[DFT-LDA] rock-salt zirconium mononitride, (001) slab, 4.6 Å film (remark: doubtful: it includes the strain energy of another functional's geometry): surface formation energy = 1.86 J/m2
[PET-OMAD-S (machine-learned potential)] RbLaCl4 (space group R-3m), (11-20) slab, 5.1 Å film: surface formation energy = 0.06 J/m2
[DFT (PBE)] VTiGe2 (space group Immm), (100) slab, 3.6 Å film: surface formation energy = 1.71 J/m2
[DFT-LDA] HfW2CrN2 (space group P4mm), (110) slab, 6.4 Å film (remark: doubtful): surface formation energy = 2.52 J/m2
[r2SCAN+D3(BJ)] AgSe (space group F-43m), (110) surface, 6.3 Å film: surface formation energy = 0.53 J/m2
[SevenNet-0 (machine-learned potential)] fully lithiated graphite (LiC6), (10-10) slab, 7.5 Å film: surface formation energy = 3.25 J/m2
[WC] HfZrO4 (space group Cmmm), (010) surface, 13.8 Å film (remark: doubtful: it includes the strain energy of another functional's geometry): surface formation energy = 1.06 J/m2
[PET-MAD-S 1.6 (machine-learned potential)] LaCu2Si2 (space group I4/mmm), (100) slab, 6.2 Å film: surface formation energy = 1.44 J/m2
[DFT (PBEsol)] Al (space group Fm-3m), (110) surface, 8.5 Å film: surface formation energy = 1.19 J/m2 [lab value: Al (Fm-3m): mean surface energy = 1.14 J/m² (in ultra high vacuum or helium)]
[DFT (PBE)] Cu3Al (space group Pmmn), (100) surface, 6.4 Å film: surface formation energy = 1.28 J/m2
[r2SCAN+rVV10] ZnHgTe2 (space group R3m), (11-20) slab, 6.8 Å film: surface formation energy = 0.33 J/m2
[DFT (PBEsol)] matlockite (PbFCl) (space group P4/nmm), (100) surface, 6.1 Å film: surface formation energy = 0.38 J/m2
[vdW-DF] Sc2CuGeN4 (space group P-6m2), (11-20) surface, 8.5 Å film (remark: doubtful: it includes the strain energy of another functional's geometry): surface formation energy = 0.83 J/m2
[DFT (PBE)] rhombohedral bismuth, (11-20) slab, 6.9 Å film: surface formation energy = 0.38 J/m2 [lab value: Bi (phase not stated): mean surface energy = 0.55 J/m² (523 K, approximate value)]
[DFT-LDA] PtCuAl4 (space group I422), (100) surface, 6.0 Å film: surface formation energy = 1.60 J/m2
[RPBE] TiGeO4 (space group Cmmm), (100) slab, 12.8 Å film (remark: doubtful: it includes the strain energy of another functional's geometry): surface formation energy = 0.22 J/m2
[SevenNet-l3i5 (machine-learned potential)] Co2HfSi2 (space group I4/mmm), (100) slab, 7.4 Å film: surface formation energy = 2.15 J/m2
[r2SCAN meta-GGA] Sc3Ga2N5 (space group C2/m), (100) slab, 9.0 Å film (remark: doubtful: it includes the strain energy of another functional's geometry): surface formation energy = 2.84 J/m2
[r2SCAN meta-GGA] LiLaTiO4 (space group P4/nmm), (100) slab, 7.5 Å film: surface formation energy = 0.98 J/m2
[r2SCAN meta-GGA] sodium bismuthide (space group Fm-3m), (110) slab, 16.1 Å film (remark: doubtful: it includes the strain energy of another functional's geometry): surface formation energy = 0.39 J/m2
[DFT-LDA] zinc-blende cadmium selenide (space group F-43m), (110) slab, 10.8 Å film: surface formation energy = 0.48 J/m2
[DFT-LDA] VW (space group Cmmm), (010) slab, 11.0 Å film (remark: doubtful: it includes the strain energy of another functional's geometry): surface formation energy = 3.27 J/m2
[PBEsol+D3(BJ)] AlIn2Ga3As6 (space group P31m), (10-10) slab, 18.4 Å film (remark: doubtful: it includes the strain energy of another functional's geometry): surface formation energy = 0.79 J/m2
[DFT (PBE)] Pt2GeSi (space group Pmn2_1), (100) slab, 3.6 Å film (remark: doubtful: it includes the strain energy of another functional's geometry): surface formation energy = 0.81 J/m2